1. Sb3AsO2S4 (space group P-1): DD-r²SCANH with spin-orbit coupling calculated bandgap 2.03 eV
2. TlSr2BiS4 (space group Cmmm, #65): r²SCAN+rVV10 mass density 5.53 g/cm³, energy above the convex hull of competing phases -9 meV atom⁻¹, cohesive energy of the solid 4.14 eV atom⁻¹
3. Y2BiO2 (space group I4/mmm, #139): r²SCAN+rVV10 principal plasma energy ratio ħω_p,mid/ħω_p,max 1
4. CaMg2As2 (space group P-3m1, #164): HSE06 hybrid DFT calculated bandgap 1.89 eV
5. Sc2NiAs (space group Amm2, #38): r²SCAN, harmonic r2SCAN first phonon gap ω_top/ω_bottom (no gap = 1) 1, highest phonon frequency calculated with r2SCAN 295 1/cm, r2SCAN-calculated lowest optical vibrational frequency at Γ (minus sign for imaginary modes) 131 1/cm, average vibrational frequency of Ni (r2SCAN) 144 1/cm, RMS displacement of Ni along one axis at 298 K (r2SCAN) 0.096 Å, RMS displacement of Ni along one axis at 0 K (r2SCAN) 0.0476 Å
6. CdI2 (space group R-3m, #166): r²SCAN+rVV10 static dielectric constant κ 9.8 [experiment: CdI2 (phase not stated): static permittivity = 12.9 (in the basal plane, infrared reflectivity)]
7. NbRe (space group Pm-3m, #221): r2SCAN meta-GGA mass density 14.27 g/cm³, cohesive energy of the solid 7.34 eV atom⁻¹, electronic density of states at the Fermi level N(EF) 0.22 per eV per atom [experiment: Nb0.5Re0.5 (alloy, σ, P42/mnm): density = 14.4 g/cm³]
8. Li2Si5O11 (space group C2): r²SCAN+rVV10 net magnetic moment μ 0.00 μB/atom
9. Mg3GaSb3 (space group P2/m, #10): r2SCAN meta-GGA calculated bandgap 0.33 eV
10. ReAl3B8 (space group R-3m): r2SCAN meta-GGA mass density 5.72 g/cm³, electronic density of states at the Fermi level N(EF) 0.20 per eV per atom
11. TbScTa2O8 (space group P2, #3): r2SCAN meta-GGA B0 135 GPa
12. Na2ZnTiSe4 (space group I-42m), element: Na: a learned potential, harmonic, on a structure that the potential relaxed and DFT didn't minimum optical mode frequency at Γ from a machine-learning force field (MLFF, imaginary modes negative) 74 1/cm, highest zone-centre mode wavenumber from an ML force field neglecting LO/TO splitting 319 1/cm, phonon ω_min over cell-doubling q (ML potential, < 0 if imaginary) 37 1/cm, frequency of the most unstable phonon mode with a machine-learned interatomic potential (negative, or 0 if all modes are stable) 0 1/cm, maximum phonon frequency (machine-learning potential) 366 1/cm, mean phonon frequency ⟨ω⟩ (MLIP) 143 1/cm
13. YCuSn (space group P63mc, #186): DFT (PBEsol) logarithmic average phonon frequency ω_log 14.7 meV, λep⟨(ħω)²⟩ 22 meV²
14. InSbO4 (space group Cmmm): HSE06 hybrid DFT atomic volume 12.2 Å3/atom
15. B1 BeO: HSE06 hybrid DFT calculated bandgap 10.39 eV [experiment: BeO (P63mc): band gap = 10.6 eV]
16. C3SeCl (space group Pma2, #28): r²SCAN+D4 E_form 0.25 eV atom⁻¹